{"formula": "pristine TiN(100) after an uptake of 8.4 O atoms nm⁻²", "case": "recoil ejection of N from the surface, kick along the outward normal to the N atom, which has 3 N-Ti bonds to the surface and lies 2.26 Å below the highest atom, 0.71 nm² cell at 0 K, one trajectory after a recoil of 10.14 eV", "xc": "r²SCAN molecular dynamics", "force pulling the N back (at 4.65 fs) [eV/Å]": 3.73, "force pulling the N back (at 9.81 fs) [eV/Å]": 5.40, "force pulling the N back (at 14.86 fs) [eV/Å]": 4.03, "force pulling the N back (at 23.07 fs) [eV/Å]": 3.16, "force pulling the N back (at 32.5 fs) [eV/Å]": 2.35, "force pulling the N back (at 52.29 fs) [eV/Å]": 1.07}